Calculated properties

r²SCAN+rVV10 predicts that Rb2(SH)I (P21/m, monoclinic) has a computed smallest direct gap of 3.91 eV and a computed electronic band gap E_g with SOC included of 3.84 eV. HSE06 gives KScSiSe4 (P21/m, monoclinic) a computed smallest direct gap of 2.37 eV and a computed electronic band gap E_g with SOC included of 2.27 eV. HSE06 predicts that AgRuVO6 (C2/c) has a computed smallest direct gap of 1.24 eV. HSE06 predicts that Bi2ZnTiO6 (I4mm, tetragonal) has a computed smallest direct gap of 3.82 eV, a computed electronic band gap E_g with SOC included of 2.41 eV and a computed min. direct gap (incl. SOC) of 3.45 eV. r²SCAN+rVV10 predicts that K3Ac3NpS8 (R-3m) has a computed smallest direct gap of 1.57 eV and a computed electronic band gap E_g with SOC included of 1.32 eV. HSE06 predicts that K2Ca2NpO6 (C2/m) has a computed smallest direct gap of 4.33 eV. HSE06 predicts that Cs2Pm2ZrS6 (C2/m, monoclinic) (remark: 4f levels left out) has a computed smallest direct gap of 3.01 eV. HSE06 predicts that Li4RhNbO6 (C2) has a computed smallest direct gap of 4.04 eV and a computed electronic band gap E_g with SOC included of 3.84 eV. HSE06 predicts that half-Heusler VCoSn has a computed smallest direct gap of 1.81 eV, a computed electronic band gap E_g with SOC included of 1.30 eV and a computed min. direct gap (incl. SOC) of 1.69 eV. r2SCAN predicts that LiAgIrF6 (C2/c, monoclinic) has a computed smallest direct gap of 0.19 eV. HSE06 gives RbNa2MnS4 (I-42m, tetragonal) a computed smallest direct gap of 1.95 eV. HSE06 gives K2EuIO6 (Fm-3m, cubic) a computed smallest direct gap of 2.97 eV. r2SCAN gives CaHf4N6 (Cmcm, orthorhombic) a computed smallest direct gap of 1.03 eV and a computed electronic band gap E_g with SOC included of 1.03 eV. HSE06 gives Pb5PoS4 (Immm) a computed smallest direct gap of 0.22 eV and a computed electronic band gap E_g with SOC included of 0.00 eV. HSE06 predicts that RaSrMnWO6 (F-43m, cubic) has a computed smallest direct gap of 3.23 eV and a computed electronic band gap E_g with SOC included of 3.20 eV. HSE06 predicts that AgICl2 (C2/m, monoclinic) has a computed smallest direct gap of 1.69 eV, a computed electronic band gap E_g with SOC included of 1.67 eV and a computed min. direct gap (incl. SOC) of 1.68 eV. HSE06 gives CoFeO(PO4) (Pnma, orthorhombic) a computed smallest direct gap of 3.22 eV. HSE06 predicts that C12H8Br2CuN2O5 (P-1, triclinic) has a computed smallest direct gap of 3.86 eV. HSE06 gives Ba2MnSe2F2 (P-4m2, tetragonal) a computed smallest direct gap of 3.25 eV. HSE06 predicts that Ca4PBr5 (C2/m, monoclinic) has a computed smallest direct gap of 2.91 eV and a computed electronic band gap E_g with SOC included of 2.88 eV. HSE06 predicts that Li2AcAlO4 (I-42m) has a computed smallest direct gap of 5.94 eV, a computed electronic band gap E_g with SOC included of 5.63 eV and a computed min. direct gap (incl. SOC) of 5.63 eV. HSE06 predicts that SrMoF5 (C2/c, monoclinic) has a computed smallest direct gap of 4.10 eV. HSE06 gives Sr4GdBiO8 (P2/m) a computed smallest direct gap of 1.36 eV and a computed electronic band gap E_g with SOC included of 1.25 eV. HSE06 gives ordered Ga0.5Al0.5Sb (I-42d, tetragonal) a computed smallest direct gap of 1.57 eV, a computed electronic band gap E_g with SOC included of 1.19 eV and a computed min. direct gap (incl. SOC) of 1.35 eV.